First-principles data

We ran r2SCAN on Y3ZnS2 (Immm) and found that its unscreened intraband plasma energy is 3.25 eV, its smallest principal Drude plasma energy ħω_p is 3.01 eV, its energy of the lowest-lying plasmon is 15.55 eV, its solar-weighted absorptance of an optically thick sample is 53 %, its T_lum (film thickness 10 nm) is 36 % and its hyperbolic spectral bandwidth Δ(ħω) is 0.00 eV.
When InTe-II is calculated with r2SCAN+rVV10, the 5s-projected electron count per In site in the occupied bands is 1.5, the centroid of the occupied In 5s PDOS (EF = 0) is -4.84 eV, the 5p-projected electron count per In site in the occupied bands is 1.6, the 5s-projected electron count per Te site in the occupied bands is 1.7, the centroid of the occupied Te 5s PDOS (EF = 0) is -11.70 eV and the 5p-projected electron count per Te site in the occupied bands is 4.2.
When Ti4Co3 (R-3) is calculated with r2SCAN, the bulk modulus K is 136 GPa.
We ran r2SCAN on Li2HfN2 (P-3m1) and found that its bulk modulus K is 146 GPa.
When SrCaGa4O8 (Imm2) is calculated with r2SCAN, the atomic volume is 13.5 Å³ per atom.
When La3Pd8Au (R3m) is calculated with r2SCAN (remark: metallic, and in good metals electrons carry most of the heat), the K/G is 3.36, the longitudinal sound velocity vL is 3.81 km s⁻¹, the sound velocity vT (shear mode) is 1.76 km s⁻¹, the mean sound velocity vm is 1.98 km s⁻¹, the Debye temperature TD is 220 K and the lower limit of lattice thermal conductivity is 0.57 W m-1 K-1.
We ran HSE06 on Li2AuBi (F-43m) and found that its calculated E_gap is 0.00 eV.
We ran r2SCAN on Fe5Co2Ni3 (C2/m) and found that its N(EF) is 0.58 per eV per atom.
When FrBa2Nb3O10 (P4/mmm) is calculated with HSE06, the calculated E_gap is 2.75 eV.
We ran r2SCAN on Ni2Rh4IrPt (P4/mmm) and found that its Rh magnetic moment is 0.41 μ_B, its Ir magnetic moment is 0.32 μ_B and its Pt magnetic moment is 0.26 μ_B.
When Ba2RhO4 (I4/mmm) is calculated with r2SCAN, the T_MFA is 482 K, the ΘCW is 482 K and the total magnon bandwidth W_mag is 625 meV.
We ran r2SCAN+rVV10 on NaAu2Sb2 (C2/m) and found that its reflectance (λ = 450 nm) is 47 %, its reflectance (λ = 550 nm) is 43 %, its reflectance (λ = 633 nm) is 45 % and its reflectance (λ = 650 nm) is 45 %.
We ran r2SCAN on MnRhAs (P-62m) and found that its resistivity × MFP, worst axis is 25.5 ×10⁻¹⁶ Ω m².
We ran r2SCAN on Hf2Pd2GaSb (I-42d) and found that its CBM effective mass is 0.59 m_0.
We ran r2SCAN on Sc2RhGa3 (P63/mmc) and found that its average partial charge on scandium by Bader partitioning is 1.47 e, its average partial charge on rhodium by Bader partitioning is -1.48 e and its average partial charge on gallium by Bader partitioning is -0.49 e.
When YIr4Si2 (P42/mnm) is calculated with r2SCAN, the resistivity × MFP, worst axis is 24.8 ×10⁻¹⁶ Ω m².